Calculated properties

Q: What does r²SCAN+U give for ZrNi₂O₄ [P-4m2]?
A: The calculated band gap is 2.54 eV.

Task: estimate the r²SCAN result for NiIr [P4/mmm].
Answer: volume 12.5 Å³ per atom

Task: estimate the r²SCAN+U result for YCrNbO6 [P2/c].
Answer: volume 11.3 Å³ per atom

Task: estimate the r²SCAN result for NiSbAs [Pbca].
Answer: magnetic moment 0.00 μB per atom

Q: What does HSE06 with spin-orbit coupling give for Pt3Sb [I4/mmm]?
A: The narrowing of HSE06's band gap by spin-orbit coupling is 0.00 eV.

Q: What does r²SCAN give for Sc₄B₃Bi [Cmme]?
A: The density is 5.05 g/cm³, the energy above competing phases is 54 meV/atom, the cohesive energy is 5.32 eV/atom and the states at Fermi level is 0.45 per eV per atom.

Task: estimate the r²SCAN result for Ru₃TiB₂ [Pm].
Answer: largest atomic moment 1.44 μB, magnetisation 0.06 T, size of the spin polarisation at Fermi level 18 % and lead of parallel spins over the best other order 5 meV per magnetic atom

Q: What does r²SCAN+rVV10 give for InCuBiSe₄ [R-3m]?
A: The density is 6.69 g/cm³, the cohesive energy is 3.31 eV/atom and the states at Fermi level is 0.187 per eV per atom.

Q: What does r²SCAN+rVV10 give for AlBe₂PN₄ [Pmn2₁]?
A: The volume is 8.4 Å³ per atom.

Task: estimate the derived from r²SCAN and from the RPA on formation and cohesion (on r²SCAN's orbitals) result for Pd₂ScGe [Fm-3m].
Answer: disagreement between the RPA's formation energy and the functional's 0.03 eV per atom

Experiment gives NiSi2 (Fm-3m) a work function of 5.03 eV.
Q: What does r²SCAN give for a fluorite-type NiSi₂(110) slab (NSP calculation)?
A: The work function is 4.61 eV.

Task: estimate the r²SCAN result for TaAlO₄ [I4₁md].
Answer: shear modulus 129.3 GPa and Young's modulus 328 GPa